DFT results

[AM05] rhombohedral potassium metaniobate, +2% biaxial strain in (11-20), no Poisson relaxation: theoretical band gap = 2.35 eV
[r²SCAN] BeHg3Te4 (I-42m, no. 121): volume = 31.7 Å³/atom
[WC] ZrCu2Ga (Fm-3m, no. 225) (remark: without LO-TO splitting): top optical phonon = 222 cm-1
[rVV10] RhRu (Pm-3m, no. 221): density of states within about 0.2 eV of the Fermi level = 1.890 states/eV per atom, mean Fermi velocity = 3.196 10⁵ m/s, spin polarisation near the Fermi level = -26.49 %, largest spin moment on one atom = 0.573 μB
[PBEsol] Lu2Mg (P63/mmc): volume = 26.1 Å³/atom
[WC+SOC] NbAu (Cmme, no. 67): density of states within about 0.2 eV of the Fermi level = 0.647 states/eV per atom, mean Fermi velocity = 5.038 10⁵ m/s
[PET-OMAD-S+D3(BJ) (machine-learned potential)] InGa3Al2N6 (C222, no. 21): volume = 11.5 Å³/atom
[r2SCAN+SOC] LaRuGeSi2 (Fmm2, no. 42): volume = 18.7 Å³/atom